Calculated properties

DFT (PBEsol) gives perovskite LaLuO$_3$ ((001) in-plane biaxial strain of +2%) an energy relative to the unstrained cell of 8.452 meV/atom and a mean in-plane stress, positive in tension of 4.599 GPa.
DFT (PBEsol) predicts that Mg$_2$Si$_2$PSbAs$_2$ (C2, monoclinic) ((001) in-plane biaxial strain of -1.5%) has an energy relative to the unstrained cell of 3.427 meV/atom and a mean in-plane stress, positive in tension of -1.534 GPa.
PET-OMat-S+D3(BJ) (machine-learned potential) gives Sc$_2$YAl$_2$N$_5$ (R3m, rhombohedral) ((0001) in-plane biaxial strain of +3%) an energy relative to the unstrained cell of 27.58 meV/atom and a mean in-plane stress, positive in tension of 13.10 GPa.
DFT (PBEsol) gives AgCd2GaTe4 (I-42m) (+0.5% biaxial strain in the (001) plane) an energy relative to the unstrained cell of 0.221 meV/atom and a mean in-plane stress, positive in tension of 0.220 GPa.
DFT (PBEsol) gives Ga$_3$AlP$_4$ (P-4m2, tetragonal) ((001) in-plane biaxial strain of -0.75%) an energy relative to the unstrained cell of 1.128 meV/atom and a mean in-plane stress, positive in tension of -1.054 GPa.
r2SCAN+rVV10 gives SnBi$_2$Se$_2$Te$_2$ (R3m, rhombohedral) ((0001) in-plane biaxial strain of +0.8%) an energy relative to the unstrained cell of 0.877 meV/atom and a mean in-plane stress, positive in tension of 0.562 GPa.
r2SCAN+rVV10 gives Lu2BiAsO8 (C2) (+2.4% biaxial strain in the (001) plane) (remark: doubtful: the cells may differ in a second way, such as a distortion that only some of them made, so their differences needn't come from the stated change) an energy relative to the unstrained cell of 6.726 meV/atom and a mean in-plane stress, positive in tension of 4.649 GPa.
r2SCAN+D3(BJ) predicts that Mg2BrI3 (Pm) (-1.5% uniaxial strain along [010]) has an energy relative to the unstrained cell of 1.144 meV/atom and a uniaxial stress, positive in tension of -0.759 GPa.
DFT (PBEsol) gives CsRbLiRhBr$_6$ (P3m1, trigonal) (under biaxial strain of +3% in the (11-20) plane, other dimensions fixed) an energy relative to the unstrained cell of 4.129 meV/atom and a mean in-plane stress, positive in tension of 0.668 GPa.
SevenNet-l3i5+D3(BJ) (machine-learned potential) predicts that RbGaH$_4$ (F-43m, cubic) ((111) in-plane biaxial strain of +0.5%) has an energy relative to the unstrained cell of 0.068 meV/atom and a mean in-plane stress, positive in tension of 0.127 GPa.
DFT (PBEsol) gives Fr$_2$WOCl$_5$ (I4mm, tetragonal) (under biaxial strain of +3% in the (001) plane, other dimensions fixed) an energy relative to the unstrained cell of 3.726 meV/atom and a mean in-plane stress, positive in tension of 0.565 GPa.
r2SCAN+D3(BJ) predicts that AgInGeSe$_4$ (I-4, tetragonal) (under uniaxial strain of +0.5% in the [001] direction) has an energy relative to the unstrained cell of 0.057 meV/atom and a uniaxial stress, positive in tension of 0.141 GPa.
DFT-LDA gives AgCNS (R3m, rhombohedral) (under uniaxial strain of +1% in the [1-100] direction) an energy relative to the unstrained cell of 0.047 meV/atom and a uniaxial stress, positive in tension of 0.116 GPa.
DFT-LDA gives LiNbO3-type MgTiO$_3$ (under uniaxial strain of -1% in the [11-20] direction) an energy relative to the unstrained cell of 0.815 meV/atom and a uniaxial stress, positive in tension of -2.605 GPa.
DFT (PBEsol) gives zinc-blende AlSb ((111) in-plane biaxial strain of -1%) an energy relative to the unstrained cell of 2.274 meV/atom and a mean in-plane stress, positive in tension of -1.192 GPa.
Stillinger-Weber (force field) predicts that CdZn$_2$S$_3$ (P3m1, trigonal) ((11-20) in-plane biaxial strain of +2.4%) has an energy relative to the unstrained cell of 9.742 meV/atom and a mean in-plane stress, positive in tension of 2.875 GPa.